{"formula": "orthorhombic PbTe2", "sg": "Pnnm", "xc": "r²SCAN+rVV10", "electrons per atom (filled shells, Pb 6s)": 1.9, "band centre from the valence band top (filled shells, Pb 6s) [eV]": -8.04, "electrons per atom (filled shells, Pb 6p)": 1.8, "electrons per atom (filled shells, Te 5s)": 1.8, "band centre from the valence band top (filled shells, Te 5s) [eV]": -11.43, "electrons per atom (filled shells, Te 5p)": 4.2}
{"formula": "tetragonal La2Pd3Ga4Al", "sg": "P-4m2", "xc": "r²SCAN", "reflectance (450 nm) [%]": 48, "reflectance (550 nm) [%]": 55, "reflectance (633 nm) [%]": 59, "reflectance (650 nm) [%]": 60}
{"formula": "BaCo2P2", "sg": "I4/mmm", "xc": "r²SCAN", "mean Bader basin volume (Ba) [Å³]": 24.9, "mean Bader basin volume (Co) [Å³]": 11.9, "mean Bader basin volume (P) [Å³]": 20.3}
{"formula": "tetragonal Ti3NiZn2", "sg": "P4/mmm", "xc": "r²SCAN", "volume [Å³ per atom]": 14.8}